According to GGA-PBEsol, a two-dimensional structure of WCu2S4 (+1% biaxial strain in its plane) has a CBM depth below vacuum of 4.13 eV.

According to GGA-PBEsol, ZnPbSSe (P4/mmm, no. 123) has an elastic tensor component C13 of 30.81 GPa, an elastic tensor component C33 of 151.8 GPa, an elastic tensor component C44 of 21.73 GPa, a polycrystalline Poisson's ratio ν (Hill average) of 0.298, a longitudinal wave velocity of the polycrystalline aggregate of 3.815 km s⁻¹ and an aggregate shear-wave velocity V_S of 2.046 km s⁻¹.

According to GGA-PBE, fluorite CdF2 (Fm-3m) (+1% biaxial strain in the (111) plane) has a static dielectric constant κ of 9.4. As measured, unstrained CdF2 (fluorite, Fm-3m) has a static permittivity of 8.33 (298 K).

According to vdW-DF, Mg2CdSnS4 (Pmm2) has a formation energy from the elements of -0.84 eV per atom.

At the GGA-PBE level, Ge2SiC (Pmm2, no. 25) shows a volume per atom of 16.3 Å3/atom.

At the GGA-PBEsol level, PtCu3 (R-3m) shows a density of electronic states g(E) within roughly 0.2 eV on either side of the Fermi level of 0.337 states/eV per atom and an average Fermi velocity of 8.568 10⁵ m/s.

According to GGA-PBEsol, FeCo2Pd (P4/mmm) has an a of 3.619 Å, a c of 3.633 Å, a mass per unit volume of 9.775 g cm⁻³ and a nearest-neighbor distance averaged over all atoms of 2.559 Å.

According to HSE06@PBE, a two-dimensional structure of GeSe (+0.8% uniaxial strain along a shortest lattice vector) has a calculated E_g^dir of 1.246 eV.

According to GGA-PBEsol, ordered Ba0.5Sr0.5ZrO3 (P4/mmm, no. 123) has an electron band mass of 0.49 m_e.

According to PBE+D3(BJ), HgPBr (Cm, no. 8) has a formation energy from the elements of -0.07 eV per atom.

According to GGA-PBEsol, ordered GaAs0.75Sb0.25 (Cm, no. 8) (+1.5% biaxial strain in the (001) plane) has an a of 13.74 Å, a lattice parameter b of 4.149 Å, a c of 7.010 Å, a mass per unit volume of 5.290 g cm⁻³, a nearest-neighbor distance averaged over all atoms of 2.485 Å and a minimum first-shell coordination distance d_min of As of 2.442 Å.

According to DFT-LDA, CoSbS (P213) has a harmonic mean of the directional hole effective masses of 0.532 m_e.

According to WC, NiCo3Si8 (R-3m, no. 166) has a density of electronic states g(E) within roughly 0.4 eV on either side of the Fermi level of 0.278 states/eV per atom.

According to MS2, CuAu-ordered InGaSb2 (P-4m2) (+1.2% uniaxial strain along [100]) has a calculated E_gap of 0.00 eV. Measurements on unstrained Ga0.5In0.5Sb (alloy, F-43m) find a band gap of 0.43 eV.

At the PET-OMat-S (machine-learned potential) level, SiO2 (P6_222, no. 180) (-3% biaxial strain in the (0001) plane, other dimensions held) shows a strain energy of 22.26 meV per atom and an average in-plane stress (tensile positive) of -8.768 GPa.

At the MACE-MPA-0 (machine-learned potential) level, SnTiZrBa3O9 (Amm2, no. 38) shows a volume per atom of 14.4 Å3/atom.